We ran PBE+D3(BJ) on In2PAs (P-4m2) (remark: without LO-TO splitting) and found that its top zone-centre optical mode is 295 1/cm.
We ran PET-OMat-S (machine-learned potential) on HfNbGe2Si2 (C2) (-0.5% uniaxial strain along [010]) and found that its elastic strain energy is 0.256 meV/atom and its σ (uniaxial, tension positive) is -1.014 GPa.
We ran PBEsol on LaRu3Si2 (P6/mmm, hexagonal) and found that its E_f is -0.63 eV atom⁻¹.
We ran r2SCAN on a 2D sheet of Sb2Se2Te (+1.5% in-plane uniaxial strain perpendicular to the shortest lattice vector) and found that its average nearest-neighbor distance is 2.877 Å, its thickness between the outermost atoms is 7.099 Å, its shortest bond length from Sb to its first coordination sphere is 2.807 Å, its maximum distance from Sb to its first-shell neighbors is 3.164 Å and its in-plane strain perpendicular to the loading direction is -0.466 %.
We ran SevenNet-l3i5 (machine-learned potential) on PdNi5Al6 (C2/m) (+0.75% biaxial strain in the (010) plane) and found that its volume per atom is 12.5 Å^3/atom.
We ran MACE-MPA-0 (machine-learned potential) on MgCdZn2S4 (P3m1) and found that its E_f is -0.90 eV atom⁻¹.
We ran PET-MAD-S 1.6 (machine-learned potential) on ordered CsCl0.5Br0.5 (P4/mmm, tetragonal) and found that its E_f is -2.20 eV atom⁻¹.
When MgZrTiO5 (Amm2) (+4.5% shear strain between [100] and [010]) is calculated with r2SCAN, the direction-averaged hole mass mh (harmonic mean) is 3.262 m_e, the elastic strain energy is 6.535 meV/atom and the shear stress is 3.739 GPa.
When Pb3Ti2SnO9 (P4mm, tetragonal) is calculated with PBE, the computed band gap is 1.68 eV.
When Li2IrMoO6 (R3, rhombohedral) is calculated with PBEsol, the magnetization M is 0.09 μ_B/atom.
When LiYTe2 (R3m, rhombohedral) is calculated with optB88-vdW, the computed smallest valence-to-conduction band gap at the same k-point is 2.001 eV.
When CdHgSSe (Pmm2, orthorhombic) is calculated with LDA, the volume per atom is 26.2 Å^3/atom.